Simulation summary

formula  case  functional  remark  C_Q(¹⁷O) [MHz]
amorphous phase of InGaZnO$_4$ (3 K/ps quench)  O atom (bonded to 2 Ga and 1 Zn; 3.48 Å from the defect) at an O vacancy (charge +2; the missing O was bonded to 1 In and 2 Ga; nearest metals Ga at 2.2 Å, In at 2.5 Å, Ga at 2.7 Å, Ga at 3.2 Å and In at 3.7 Å)  HSE06 on r2SCAN geometries  such values missed their lab check; a learned potential made the glass; includes a lasting rearrangement of the glass  5.18